formula, functional, remark, result
free-standing 2H-WS2 monolayer with Se at the S site, rev-vdW-DF2, not checked against measurements, E_f (q = 0) vs. solid Se and α-S 0.50 eV
Ga on W's site in free-standing monolayer 2H-WSe2, r2SCAN+rVV10, not checked against measurements, formation energy when neutral (from solid Ga and bcc W) 3.60 eV
free-standing 2H-MoS2 monolayer with Si at the S site, r2SCAN+rVV10, "a lower bound, as the guest's own compounds aren't counted; not checked against measurements", "formation energy of the neutral defect under Mo-rich conditions, with μ_Si referenced to diamond-structure Si 2.37 eV; formation energy of the neutral defect under S-rich conditions, with μ_Si referenced to diamond-structure Si 3.76 eV"